Formula & Case & Method & Remark & In 1s BE shift (initial state only) vs. mean In BE of the defect-free film [eV] & In 1s BE shift (initial state only, same atom, defective minus pristine) [eV] \\
\hline
amorphous InGaZnO$_4$ with a low mass density of 5.53 g cm⁻³ & In atom (bonded to 6 O; 3.59 Å from the defect) at an O vacancy holding one H (charge +1; as H on metal; the missing O was bonded to 2 In and 1 Zn; nearest metals In at 2.1 Å, In at 2.1 Å, Zn at 2.7 Å, Zn at 3.6 Å and Zn at 3.6 Å) & r2SCAN & not checked against measurements; a learned potential made the glass; without the cell's charged background, about 0.2 eV higher per unit of positive charge; with the core hole its sign may differ & 0.40 & 0.05 \\
amorphous In-Ga oxide (In:Ga = 2:1) & In atom (bonded to 5 O and 1 H; to 6 O without the defect; 2.02 Å from the defect) at an O vacancy holding one H (charge -1; as H on metal; the missing O was bonded to 2 In and 1 Ga; nearest metals In at 1.8 Å, In at 2.2 Å, Ga at 2.9 Å, Ga at 3.2 Å and Ga at 3.2 Å) & r2SCAN & not checked against measurements; a learned potential made the glass; it may ionize in a larger cell; metals trap two of the electrons, and in HSE06 such forms are almost never as stable as charge +1; without the cell's charged background, about 0.2 eV higher per unit of positive charge; with the core hole its sign may differ & -0.16 & 0.47 \\
amorphous In-Ga oxide (In:Ga = 3:1) & In atom (bonded to 5 O; 2.32 Å from the defect) at an O vacancy (charge +2; the missing O was bonded to 4 In; nearest metals In at 2.0 Å, In at 2.2 Å, In at 2.3 Å, In at 3.0 Å and Ga at 3.2 Å) & r2SCAN & not checked against measurements; a learned potential made the glass; without the cell's charged background, about 0.2 eV higher per unit of positive charge; with the core hole its sign may differ & 0.19 & -0.05 \\
amorphous In-Zn mixed oxide with a molar In-to-Zn ratio of 1:1 & In atom (bonded to 5 O; 2.83 Å from the defect) at an O vacancy (charge 0; the missing O was bonded to 3 In and 1 Zn; nearest metals In at 2.0 Å, In at 2.4 Å, Zn at 2.6 Å, In at 2.8 Å and Zn at 3.4 Å) & r2SCAN & not checked against measurements; a learned potential made the glass; with the core hole its sign may differ & 0.23 & -0.12 \\
amorphous In2O3 & In atom (neighbours O at 2.11, 2.21, 2.22, 2.23, 2.45 and 2.51 Å; H at 1.92 Å; nearest metal In at 3.33 Å; 1.92 Å from the defect) at an O vacancy holding one H (charge -1; as H on metal; the missing O was bonded to 3 In; nearest metals In at 1.8 Å, In at 1.9 Å, In at 2.2 Å, In at 3.5 Å and In at 3.5 Å) & r2SCAN & not checked against measurements; a learned potential made the glass; it may ionize in a larger cell; metals trap two of the electrons, and in HSE06 such forms are almost never as stable as charge +1; without the cell's charged background, about 0.2 eV higher per unit of positive charge; with the core hole its sign may differ & 0.17 & 0.58 \\
amorphous multicomponent oxide with In, Ga and Zn cations in a mole ratio of 3:1:1 & In atom (bonded to 6 O; to 5 O without the defect; 3.44 Å from the defect) at an O vacancy (charge 0; the missing O was bonded to 2 In and 1 Zn; nearest metals In at 1.7 Å, Zn at 1.8 Å, In at 1.9 Å, In at 3.3 Å and Zn at 3.3 Å) & r2SCAN & not checked against measurements; a learned potential made the glass; it may ionize in a larger cell; includes a lasting rearrangement of the glass; with the core hole its sign may differ & 0.34 & -0.12 \\
amorphous multicomponent oxide with In, Ga and Zn cations in a mole ratio of 5:1:6 & In atom (bonded to 6 O; to 5 O without the defect; 3.76 Å from the defect) at an O vacancy holding one H (charge -1; as H on metal; the missing O was bonded to 1 In, 1 Ga and 2 Zn; nearest metals Zn at 2.0 Å, In at 2.1 Å, Zn at 2.3 Å, Ga at 2.4 Å and Zn at 2.9 Å) & r2SCAN & not checked against measurements; a learned potential made the glass; it may ionize in a larger cell; metals trap two of the electrons, and in HSE06 such forms are almost never as stable as charge +1; without the cell's charged background, about 0.2 eV higher per unit of positive charge; with the core hole its sign may differ & -0.16 & 0.00 \\
amorphous multicomponent oxide with In, Ga and Zn cations in a mole ratio of 3:2:1 & In atom (with a share of the trapped electrons; neighbours O at 2.13, 2.16, 2.16, 2.29 and 2.30 Å; nearest metal Zn at 2.89 Å; 2.92 Å from the defect) at an O vacancy holding one H (charge -1; as H on metal; the missing O was bonded to 2 In and 2 Ga; nearest metals In at 2.0 Å, In at 2.3 Å, Ga at 2.3 Å, Ga at 2.3 Å and In at 2.9 Å) & r2SCAN & not checked against measurements; a learned potential made the glass; it may ionize in a larger cell; metals trap two of the electrons, and in HSE06 such forms are almost never as stable as charge +1; without the cell's charged background, about 0.2 eV higher per unit of positive charge; with the core hole its sign may differ & -0.10 & -0.40 \\